compound	space group	case	theory	remark	result	experiment
trigonal Ni$_2$RuSi$_6$	P$\bar{3}$m1	-	GGA-PBE	-	enthalpy of formation -0.3 eV per atom	-
VW3CN3	P3m1	-	r²SCAN	-	electronic DOS in a window of about ±0.2 eV centered on the Fermi energy 0.427 states/eV per atom	-
tetragonal NbTiPb$_2$O$_6$	P4/mmm	-	GGA-PBEsol	doubtful: it includes the strain energy of another functional's geometry	enthalpy of formation -2.2 eV per atom	-
MoO$_3$	-	sheet, +2.4% biaxial strain in its plane	HSE06@PBE	-	theoretical E$_{gap}$ 3.6 eV	-
monoclinic InCu$_2$ScO$_4$	C2/m	-3% biaxial strain in the (001) plane	GLLB-SC	-	theoretical E$_g$^dir 3.108 eV	-
Mn3Ge	Pm-3m	on the lattice of Ni3Ge	GGA-PBEsol	-	minimum optical phonon frequency ω$_{min}$ at the Γ point (imaginary modes negative) 201.9 1/cm	-
trigonal GeBi$_4$Te$_7$	P$\bar{3}$m1	+4.5% shear strain between [11-20] and [1-100]	rev-vdW-DF2	doubtful: the gap is so narrow that the bands may be inverted	electron effective mass 0.11 m₀	GeBi4Te7 (P-3m1): electron mass 0.27 m_e (298 K, conductivity mass, strongly degenerate n-type, plasma-edge reflectivity)
TlAsGe2N4	I-4	-	revTPSS	doubtful: the average over energy may be far from the value at the Fermi level itself, and can even change the other way	electronic DOS in a window of about ±0.2 eV centered on the Fermi energy 0.666 states/eV per atom	-